Computed values

| Compound | System | Method | Remark | Harmonic frequency [cm^-1] |
|---|---|---|---|---|
| α-cristobalite SiO2(101) slab bearing 4.9 single silanols (≡Si-OH) per square nanometer of surface | band of the bend of OH bonded to Mo (mixed with the bend of OH bonded to Si; one mode per cell) at the reacting site after the step O-MoCl4* + H2O → O-MoCl3(OH)* + HCl (earlier: MoCl5 binds at O-H and loses Cl as HCl), cell area 1.6 nm² | DFT (PBEsol) | such values missed their lab check in r2SCAN+rVV10; the product may have lower forms | 1250 |
| (2×1)-reconstructed Si(100) surface with each dimer atom capped by a single H | band of the umbrella of CH3 bonded to C (one mode per cell) at the reacting site after the step Si-H* + Si(nPr)Cl3 → Si-Si(nPr)Cl2* + HCl, cell area 1.2 nm² | DFT (PBEsol) | the product may have lower forms | 1335 |